Simulation summary

We ran HSEsol on ordered Sc0.6In0.2Ga0.2N [R3m] (remark: doubtful: it includes the strain energy of another functional's geometry) and found that its energy of mixing from Sc3In2N5 and Sc3Ga2N5 in the R-3m structure is 11.67 meV/atom.